Computed values

crystal & symmetry & case & functional & remark & electron affinity [eV] \\
\hline
WSSe & Pnma & sheet, 2 layers & HISS & - & 3.66 \\
In2TeSe & Cm & sheet, 4 layers & HISS & doubtful & 4.06 \\
ordered In$_{0.8}$Al$_{0.2}$P(100) surface & I$\bar{4}$m2 & 6.1 Å film & MGGAC & - & 4.73 \\
GeRhTe$_{3}$ & R$\bar{3}$ & sheet, 1 layer & r2SCAN+D3(BJ) & - & 4.31 \\
LiOsF$_{6}$(10$\bar{1}$0) surface & R$\bar{3}$ & 4.6 Å film & WC & - & 6.69 \\
AgInS2 & Pna21 & (100) surface, 7.0 Å film & r2SCAN+D4 & - & 4.51 \\
ordered TlCl$_{0.6}$Br$_{0.4}$(010) surface & C2/m & 4.4 Å film & r²SCAN & - & 1.84 \\
MgTe & R-3m & sheet, 2 layers & r2SCAN+D3(BJ) & - & 2.98 \\
ZrTi$_{2}$Sn$_{2}$Se$_{10}$ & C2/m & sheet, 2 layers & HSE06+D3(BJ) & - & 5.28 \\
CoCrO$_{4}$(110) surface & Cmcm & 4.5 Å film & HSE12s & doubtful: this k-mesh is coarse for a metal & 5.51 \\
SrHI & P4/nmm & sheet, 1 layer & LDA & - & 2.86 \\
Mo$_{4}$S$_{5}$Se$_{2}$Te & - & Cl at the Se position (ClSe) (site 2 of 2) in a sheet, 1 in 8 & r2SCAN+rVV10 & doubtful & 3.90 \\
Ca$_{3}$N$_{2}$(11$\bar{2}$0) surface & P$\bar{3}$m1 & 7.7 Å film & HSE06 & - & 1.85 \\
In5As4Sb & Imm2 & (100) surface, 8.7 Å film & optB86b-vdW & - & 4.19 \\
FrNa2AsS4 & I-42m & (100) surface, 14.4 Å film & HSE06 & - & 3.05 \\
ordered Sn$_{0.25}$Ge$_{0.75}$(110) surface & Imm2 & 11.9 Å film, hydrogen-capped & LDA & - & 3.48 \\
PbAl$_{2}$TiO$_{6}$(001) surface & C2/c & 5.5 Å film & r2SCAN+rVV10 & - & 2.90 \\
HfSSe & C2/m & sheet, 5 layers & vdW-DF-cx & - & 5.28 \\
ScSbSeTe$_{2}$ & C2/m & sheet, 2 layers & r2SCAN+D3(BJ)+SOC & - & 4.22 \\
Ga$_{3}$NPSb(010) surface & Cm & 3.7 Å film & r²SCAN & - & 3.57 \\
Al$_{2}$AsBi(110) surface & I$\bar{4}$2d & 4.3 Å film & HSE12+SOC & - & 3.28 \\
FeCr2Se4 & C2/m & (010) surface, 9.0 Å film & HSE06 & - & 4.91 \\
Ca$_{2}$PbBr$_{6}$(10$\bar{1}$1) surface & P$\bar{3}$1m & 9.0 Å film & HSE12 & - & 2.92 \\
ordered Hf$_{0.5}$Ti$_{0.5}$S$_{2}$ & - & sheet & HSE06 & - & 5.40 \\